{"compound": "unsupported (111) nanosheet comprising 8 cationic layers of orthorhombic Pbcn-HfO₂", "system": "indexed on a 4.9 × 5.7 × 5.2 Å cell, bare", "method": "r2SCAN+rVV10", "remark": "not checked against measurements", "surface formation energy (mean of both faces) [J m-2]": 1.7, "excess energy over the monoclinic bulk crystal (space group P21/c) [meV per cation]": 440.8, "ΔE_bulk of the parent phase relative to the m-phase (P21/c) [meV per cation]": 120.4, "absolute difference in E_vac between the top and bottom surfaces [eV]": 0.00}
{"compound": "3-layer stack of GaS in AbbA BaaB AbbA stacking", "system": "sites lettered from the bottom, anions in capitals", "method": "optB86b-vdW", "remark": "not checked against measurements", "E_VBM − E_vac (top side) [eV]": -5.984, "vacuum-aligned CBM (top-side vacuum reference) [eV]": -4.079}
{"compound": "In-Ga-Zn oxide (amorphous, 1:1:2 metal atomic ratio)", "system": "O atom (bonded to 2 In, 1 Ga and 1 Zn; 3.20 Å from the defect) at an O vacancy holding one H (charge -1; as H on metal; the missing O was bonded to 2 In and 2 Zn; nearest metals In at 1.7 Å, Zn at 1.9 Å, Zn at 2.0 Å, Zn at 2.6 Å and Zn at 3.3 Å)", "method": "DFT (r2SCAN)", "remark": "such values missed their lab check; a learned potential made the glass; it may ionize in a larger cell; metals trap two of the electrons, and in HSE06 such forms are almost never as stable as charge +1; includes a lasting rearrangement of the glass", "¹⁷O C_Q [MHz]": 2.26, "quadrupolar asymmetry parameter η_Q": 0.63}
{"compound": "the reaction C2H6* → C2H5* + H* on Mo(110)", "method": "optB88-vdW//rev-vdW-DF2", "remark": "not checked against measurements", "energy change of the surface reaction, each species adsorbed on its own [eV]": -0.60}
{"compound": "bare a-Al₂O₃", "system": "surface Al atom (bonded to 5 O; 2.4 Å below the adsorbate-free surface's top heavy atom) beside reacted AlMe2Cl (split into C2H6Al (on Al and O) and Cl (on Al)), coverage 0.90 per nm²", "method": "r2SCAN on r2SCAN+rVV10 geometries", "remark": "one small patch, and a learned potential made the glass; other products may be lower", "ground-state Bader charge of Al [e]": 2.51, "QTAIM charge of Al in the presence of the core hole, including the hole's charge [e]": 2.97}
{"compound": "HfZrO₄", "space_group": "Pc", "system": "Cu_Hf center, polar orthorhombic phase, Hf and Zr in alternate (001) planes, charge +1, spin 2, about C1 symmetry, nucleus: Zr with 7 O at 2.04 to 2.30 Å, 3.62 Å from the atom with the most spin", "method": "PBEsol on HSE06 geometries", "remark": "hardly checked against measurements for such a metal; this charge is never the stable one; a lower, rearranged state exists; not a gapped ground state in this method; the isotropic part lacks core polarization", "axial hyperfine parameter b of ⁹¹Zr (defined by A∥ = a + 2b) [MHz]": -0.75}
{"compound": "amorphous Si₃N₄ film surface with NH₂ and NH site densities of 4.3 and 4.3 nm⁻², respectively", "system": "TiI4 adsorbed, 1.16 nm² cell, gas at 10 Pa", "method": "transition-state theory on r2SCAN+rVV10", "remark": "not checked against measurements; one patch of a glass that a learned potential made; the slab has a lower form", "common logarithm of the fraction of sites occupied by the intact molecule at equilibrium at 250 °C, disregarding reactions": -2.6}
{"compound": "amorphous InGaZnO4", "system": "O atom (neighbours Ga at 1.84 Å (which has 5 O), Zn at 2.05 Å (6 O), In at 2.09 Å (5 O)), defect-free, quenched sample 2, 1 eV broadening, energy scale calibrated to ZnO's measured peak", "method": "r2SCAN with half a core hole", "remark": "not checked against measurements; a learned potential made the glass", "absolute height of the 1st of 3 peaks in the oxygen K-edge absorption spectrum [Mb]": 1.18, "absolute height of the 2nd of 3 peaks in the oxygen K-edge absorption spectrum [Mb]": 0.77, "O K-edge XANES peak cross-section (peak 3 of 3) [Mb]": 0.59}